Q: What does DD-PBE0 on HSE06 geometries give for the Hf_i defect in monoclinic HfO2 [#14] (charge +3, spin 1/2, about C1 symmetry, nucleus: O with 4 Hf at 2.02 to 2.23 Å, 2.02 Å from the atom with the most spin)?
A: The isotropic hyperfine interaction with the oxygen-17 nucleus is -1.15 MHz, the oxygen-17 anisotropic hyperfine constant b, defined by A∥ = a + 2b is -3.91 MHz, the ¹⁷O quadrupolar coupling constant C_Q is -2.24 MHz and the site spin magnetisation (Voronoi-cell integration) is 0.030 electrons.

Q: What does PBEsol on rescaled r2SCAN geometries (VASP) give for a P vacancy at the coherent (111) twin boundary in GaP [#216] (polar rotation twin boundary, defect charge +1, with respect to the same defect in the bulk on the lower-energy side) (remark: not checked against measurements; uncertain by about 0.005 eV from the potential step across the fault)?
A: The site energy ΔE in a hexagonal (h) stacking environment, 1.2 Å from the centre of the planar defect towards the cation-terminated face is -0.018 eV and the E_site (cubic stacking, 2.0 Å from the fault midplane toward the anion face) is -0.047 eV.

Q: What does transition-state theory on optB88-vdW//r2SCAN+rVV10 give for the reaction [C4H9O3P]H* + MoCl5 → [C4H9O3P]MoCl4* + HCl at a full inhibitor layer of butylphosphonic acid (bound by BuPO3H2 → PC4H10O3* + H*; 3.8 per nm²) on bare C54 TiSi2(001) surface (1.57 nm² slab cell, gas phase at 10 Pa) (remark: not checked against measurements; each molecule is taken to wait as the bound ion; from a constrained structure, not a true saddle; the adsorbed precursor is ionized, so this holds only at about one per cell; the constraint may raise the top; the products lie above the transition state; the separated products may be too high; the slab has a lower form; with estimated vibrations)?
A: The log10(r_net / s⁻¹) per site at 250 °C, competing reactions neglected is -2.7, the log10(r_net / s⁻¹) per site at 400 °C, competing reactions neglected is 0.4 and the log10(r_net / s⁻¹) per site at 550 °C, competing reactions neglected is 0.9.

Q: What does r2SCAN give for an O atom (bonded to 2 Ga and 2 Zn at 1.86 to 2.14 Å) in a-In–Ga–Zn–O with cation ratio In:Ga:Zn = 1:1:2 (defect-free, melt-quenched sample 3) (remark: such values missed their lab check; a learned potential made the glass)?
A: The ¹⁷O QCC (C_Q) is 3.18 MHz and the quadrupolar asymmetry is 0.13.

Q: What does HSE06 on r2SCAN geometries give for an O atom (bonded to 1 Ga and 3 Zn; to 1 In and 3 Zn without the defect; 2.50 Å from the defect) at an O vacancy (charge 0; the missing O was bonded to 2 In and 1 Ga; nearest metals Ga at 1.1 Å, In at 2.0 Å, In at 3.0 Å, Zn at 3.2 Å and In at 3.6 Å) in amorphous InGaZnO4 generated with a cooling rate of 270 K/ps (remark: such values missed their lab check; a learned potential made the glass; includes a lasting rearrangement of the glass)?
A: The ¹⁷O QCC (C_Q) is 1.74 MHz.

Task: estimate the r2SCAN+rVV10 result for the reaction Ru(cymene)(chd) → C16H21Ru* + H* (by C-H scission; Ru(cymene)(chd) = (1,3-cyclohexadiene)(p-cymene)ruthenium) on bare Ru(0001) (1.01 nm² cell) (remark: not checked against measurements).
Answer: reaction energy from the separated reactants to the adsorbed products -3.48 eV

Task: estimate the PBEsol result for Ga-doped wurtzite Al0.75Sc0.25N with Ga on 16.7% of cation sites ((0001) film, -3% epitaxial strain, one Al28Sc12Ga8N48 SQS supercell) (remark: not checked against measurements).
Answer: a-axis lattice parameter 3.135 Å and unit-cell dimension along the c axis 5.195 Å

Task: estimate the PBEsol result for the band of the antisymmetric deformation of CH3 bonded to N (the higher in wavenumber of 2 such; 2 modes per cell) at the reacting site after the step O-H* + O-Hf(NEtMe)3* → (O)2Hf(NEtMe)2* + HNEtMe (earlier: Hf(NEtMe)4 binds at O-H and loses NEtMe as HNEtMe) on amorphous SiO2 with 4.1 OH per nm² (1.5 nm² cell) (remark: not checked against measurements; one small patch, and a learned potential made the glass; the product may have lower forms; rough, from few k-points).
Answer: absolute IR intensity A per cell (E ∥ surface, both directions summed) 37 km/mol

Task: estimate the HSE06 on r2SCAN geometries (VASP) result for nitrogen replacing silicon at the intrinsic stacking fault on the (111) plane in Si [#227] (net charge +1 e) (remark: not checked against measurements).
Answer: E_seg at the site nearest the fault plane, negative for binding 0.018 eV and E_seg at the most stable site near the fault, negative for binding 0.001 eV

Task: estimate the rev-vdW-DF2 result for AlCl3* → AlCl2* + Cl* on the Al-terminated RuAl(100) surface (remark: this method puts whole depositions too far uphill).
Answer: reaction energy E_rxn, non-interacting separate adsorbates 0.51 eV

Q: What does r2SCAN+rVV10 give for one Mo atom on suspended single-layer 1T-PtSe2 with a closest-spaced pair of V_Se, one per face (at its landing site) (remark: this method missed its lab check)?
A: The distance of the atom from the monolayer mid-plane is 1.25 Å.

Q: What does PBEsol on rescaled r2SCAN geometries give for a free-standing 0.39 nm thick (001) film of MoSi2 [I4/mmm] (3 atomic layers, both faces Si-terminated and cut 1.29 Å above the next Mo layer) (remark: not checked against measurements; the relaxation wasn't fully converged)?
A: The excess energy with respect to bulk at 0 K is 1.101 eV per atom and the surface excess energy based on nominal area at 0 K is 2.59 J/m².

Q: What does LDA give for anatase TiO2 co-doped with 1 La and 1 V on Ti sites per 8 formula units (stress-free Cm structure, most stable atomic arrangement found) (remark: not checked against measurements; functionals give different space groups)?
A: The computed bandgap is 1.86 eV.

Q: What does r2SCAN with semicore states give for an In atom (bonded to 5 O at 2.06 to 2.43 Å) in amorphous In-Zn-O with In:Zn = 5:1 (defect-free, melt-quenched sample 2) (remark: such values missed their lab check, which had only other elements; a learned potential made the glass; the sign means little, as η is near 1)?
A: The ¹¹⁵In C_Q is 297 MHz.

Task: estimate the optB88-vdW//rev-vdW-DF2 result for SiCl2CH2CHCH2 dissociation into CH2CHCH2 and SiCl2 on the Si-terminated (011) surface of PtSi (lattice axes b < a < c) (remark: the same calculation in rev-vdW-DF2 missed its lab check).
Answer: activation barrier relative to the adsorbed reactant 1.17 eV

Task: estimate the HSE06 ΔSCF on r2SCAN geometries result for an In atom (with a share of the trapped electrons; neighbours O at 2.18, 2.20, 2.26 and 2.36 Å; nearest metal Zn at 2.68 Å; 3.21 Å from the defect) at interstitial H (charge -1; as a hydroxyl; nearest metals Zn at 2.5 Å, Zn at 2.5 Å, Zn at 2.7 Å, In at 2.9 Å and Zn at 3.1 Å) in amorphous In-Zn-O with In:Zn = 1:2 (remark: not checked against measurements; a learned potential made the glass; it may ionize in a larger cell; metals trap two of the electrons, and in HSE06 such forms are almost never as stable as charge +1; includes a lasting rearrangement of the glass; without the cell's charged background, about 0.2 eV higher per unit of positive charge).
Answer: In 3d XPS binding energy shift vs. the mean over In atoms in the defect-free film -0.34 eV

Task: estimate the ωB97M-V/SMD//B3LYP-D4 result for the second transition state in the aqueous cleavage of the Sn-O bond of Sn(OH)3-OZn(OH)(H2O)2 (a cluster model of an oxide of In, Ga, Zn or Sn, such as IGZO or ITO) by H2O2 (keeping its O-O bond) (3 further explicit waters, etchant at 1 mol/L, a path on which the metal first binds the new group; at this point: 2 H transfers).
Answer: Sn-O Wiberg bond order (bond to the leaving group) 0.28, partial charge on the central Sn from IAO population analysis 1.92 e and intrinsic atomic orbital (IAO) charge of the departing oxygen -0.84 e

Task: estimate the RPBE//rev-vdW-DF2 result for CH3CHC(O)CHCHCHCH adsorbed on Ni(111) (remark: the same calculation in rev-vdW-DF2 missed its lab check; close to its periodic image, so may depend on the cell's size).
Answer: E_form (ref. CH4(g), H2O(g), H2(g)) 9.44 eV

Task: estimate the one-shot HSE06 on r2SCAN+rVV10 orbitals and geometries result for a free-standing (011) film of 6 cation layers cut from polar orthorhombic (Pca21) Hf0.5Zr0.5O2 (polar axis c, Hf and Zr in alternate planes, with 1 × (F⁻ added on the positive face and O replaced by F on the negative face) per 37 Å² cell) (remark: not checked against measurements; the k-mesh can miss a band edge).
Answer: ionisation potential at the positive polar surface 8.83 eV, IE of the P⁻ face 6.94 eV, electron affinity E_vac − E_C on the side with positive bound polarization charge 3.64 eV, electron affinity of the negative polar surface 1.75 eV and computed bandgap (counting any surface states) 5.19 eV

Task: estimate the BEEF-vdW on rescaled rev-vdW-DF2 geometries result for Br in place of one Si atom 3.1 Å below the Ni-terminated δ-Ni2Si(100) surface (axes b < a < c) (remark: the same calculation in rev-vdW-DF2 missed its lab check on pure metals; the clean slab may be magnetic).
Answer: Br-for-Si substitutional energy with μ(Br) = E(HBr, gas) − ½E(H2, gas) and μ(Si) = E(solid Si) per atom 4.35 eV

Q: What does HSE06 give for tetragonal P42/nmc HfO2 with La and W substituting 12.5% and 6.25% of the cations, respectively (zero stress, one Hf26La4W2O64 special quasirandom structure (SQS)) (remark: the same calculation in r2SCAN+rVV10 missed its lab check; the tetragonal cell is distorted, and is tetragonal only on average)?
A: The ε_r^S (static, mean) is 35.9, the lowest eigenvalue of the clamped static dielectric tensor is 21.8, the middle eigenvalue of the static dielectric tensor at fixed strain is 40.7 and the largest principal static ε_r at constant strain is 45.3.

Q: What does HSE06 give for tetragonal P42/nmc HfO2 with Ga and Ta substituting 12.5% and 12.5% of the cations, respectively (zero stress, one Hf24Ga4Ta4O64 special quasirandom structure (SQS)) (remark: the same calculation in r2SCAN+rVV10 missed its lab check; the tetragonal cell is distorted, and is tetragonal only on average; the cell is held, and may deform if free; functionals disagree widely)?
A: The ε_r^S (static, mean) is 35.9, the lowest eigenvalue of the clamped static dielectric tensor is 17.3, the middle eigenvalue of the static dielectric tensor at fixed strain is 39.8 and the largest principal static ε_r at constant strain is 50.6.

Task: estimate the HSE06-D3(BJ)//r2SCAN+rVV10 result for the reaction Ru(tmm)(CO)3 → Ru(tmm)(CO)2* + CO (Ru(tmm)(CO)3 = tricarbonyl(trimethylenemethane)ruthenium) at a full inhibitor layer of ethanol (bound by EtOH + OH* → C2H5O* + H2O; 4.1 per nm²), less one molecule per cell, on non-crystalline TiO2 with 4.1 surface OH groups per square nanometer (slab cell with a surface area of 1.46 nm²) (remark: not checked against measurements; an unconfirmed saddle; one patch of a glass that a learned potential made).
Answer: transition-state energy relative to the separated reactants 0.96 eV, energy barrier with respect to the adsorbed state 1.71 eV and increase in TS energy caused by the inhibitor, relative to the uninhibited surface, each at its best site 0.16 eV

Task: estimate the RPBE//rev-vdW-DF2 result for CH3CHO adsorbed on Mo(110) (remark: the same calculation in rev-vdW-DF2 missed its lab check on binding energies).
Answer: G_ads (harmonic), 10 Pa, 200 °C 0.19 eV, G_ads (harmonic), 10 Pa, 300 °C 0.46 eV and G_ads (harmonic), 10 Pa, 400 °C 0.73 eV